surface reaction SiHCl3* → SiHCl2* + Cl* on silicon-terminated CoSi2(111) precovered with 0.7 iPr-dad/nm², 1.49 nm² cell, iPr-dad: 1,4-diisopropyl-1,4-diazabutadiene; r²SCAN+rVV10//rev-vdW-DF2 (remark: the same calculation in rev-vdW-DF2 missed its lab check on clean surfaces' barriers); activation barrier from the adsorbed reactant: 0.79 eV; reverse activation barrier from the separately adsorbed products: 1.89 eV; energy of the transition state relative to the gas-phase reactant: 0.29 eV
conversion of Ir(acac)(CO)2* to co-adsorbed Ir(CO)2* and acac* on Ir(111) covered beforehand with 5.0 C2H5 per nm², 1.61 nm² cell, acac: acetylacetonate; r²SCAN+rVV10//rev-vdW-DF2 (remark: the same calculation in rev-vdW-DF2 missed its lab check on clean surfaces' barriers; DFT didn't follow the whole path); activation barrier from the adsorbed reactant: 3.06 eV; energy of the transition state relative to the gas-phase reactant: 1.03 eV; energy of the transition state less that on the clean surface, both relative to the gas: 3.42 eV